According to DFT-r2SCAN, an In atom (neighbours O at 2.10, 2.17, 2.19 and 2.20 Å; H at 1.75 Å; nearest metal Ga at 2.95 Å; 1.75 Å from the defect) at interstitial H (charge -1; as H on metal; nearest metals In at 1.7 Å, Ga at 2.8 Å, Ga at 3.5 Å and Zn at 3.7 Å) in low-density a-InGaZnO₄ (ρ = 4.75 g/cm³) (remark: such values missed their lab check, which had only other elements; a learned potential made the glass; usually not the lowest form at this charge) has a quadrupole coupling C_Q of ¹¹⁵In of 467 MHz and a field-gradient asymmetry η of 0.71.